one Br atom on free-standing monolayer h-BN with a single N vacancy, the relaxed defect's two sides differ, and one is called the upper; rev-vdW-DF2 on r2SCAN+rVV10 geometries (remark: r2SCAN+rVV10 missed the one such barrier measured; partly strain, at r2SCAN+rVV10's lattice constant); transition-state energy for permeation relative to the free atom: 2.68 eV; energy relative to ½ Br2 (at the transition state for passing through): 3.92 eV; energy relative to an adatom on the pristine sheet (at the transition state for passing through): 3.27 eV
amorphous InGaZnO4 of low density (4.75 g/cm³), Zn atom (bonded to 4 O; 3.61 Å from the defect) (the lower in coupling of 2 such) at interstitial H (charge +1; as a hydroxyl; nearest metals In at 2.6 Å, In at 2.6 Å, Ga at 2.8 Å, Zn at 3.4 Å and In at 3.5 Å); HSE06 on r2SCAN geometries (remark: such values missed their lab check; a learned potential made the glass); C_Q(⁶⁷Zn): -21.9 MHz
Si(110):H with one Si–H bond per top-layer atom, reaction Si-H* + SiH3Me → Si-SiH2Me* + H2 (SiH3Me = methylsilane), A = 1.25 nm² per cell; optB88-vdW//r2SCAN+rVV10 (remark: r2SCAN+rVV10 missed its lab check on barriers; a lower path may exist); transition-state energy relative to the adsorbed state: 2.51 eV; ΔE‡ relative to the separated reactants: 2.23 eV
indium phosphide, Si-for-In substitution complexed with a vacant In site, most stable configuration on the diffusion path; DFT-HSE06 (remark: the same calculation in r2SCAN missed its lab check); lowest eigenvalue of the elastic dipole tensor in charge state -2, with the Fermi level at the VBM (positive for lattice expansion): -17.2 eV; middle principal elastic dipole moment at charge -2, Fermi level at VBM (sign convention: positive expands the crystal): -16.5 eV; maximum principal elastic dipole, charge -2, E_F − E_VBM = 0 (positive for expansion): -13.7 eV
a-InGaZnO (In:Ga:Zn = 5:1:3), In atom (bonded to 5 O; 3.78 Å from the defect) at interstitial H (charge -1; as H on metal; nearest metals In at 1.9 Å, In at 2.1 Å, Ga at 2.2 Å, Zn at 3.0 Å and Zn at 3.1 Å); LAK on r2SCAN geometries (remark: such values missed their lab check, which had only other elements; a learned potential made the glass; usually not the lowest form at this charge); ¹¹⁵In NQCC (C_Q): 225 MHz
zinc-blende SiC (3C, F-43m) containing 4.5×10²⁰ N atoms/cm³ in place of 0.926% of the C atoms, without spin-orbit coupling, periodic arrangement of neutral dopant atoms, undoped bulk r2SCAN cell dimensions; LAK on r2SCAN geometries (remark: not checked against measurements); height of the Fermi level above the conduction band bottom in the undoped crystal with the same free-electron density and a uniform neutralising background: 0.296 eV
(0001) slab in vacuum with 7 cation layers cleaved from bulk wurtzite AlN (space group P6_3mc), 2×2 slab, positive and negative faces covered with OH⁻ and H⁺, respectively, at 3 per 33 Å² each; r2SCAN+rVV10 (remark: not checked against measurements); surface stress along the 6.20 Å cell edge (tensile positive): 2.90 N/m; tension-positive surface stress at right angles to the cell's 6.20 Å side: 3.07 N/m; absolute shear surface stress along the 6.20 Å lattice vector: 0.29 N/m
Σ11 (113)[1-10] symmetric tilt grain boundary of CaF2-structured CoSi2 with substitutional Mo on Si sites, solute coverage 1.07 atoms/nm²; DFT-r2SCAN (remark: not checked against measurements); lowest segregation energy relative to the same kind of site in bulk CoSi2 (negative if bound): -0.27 eV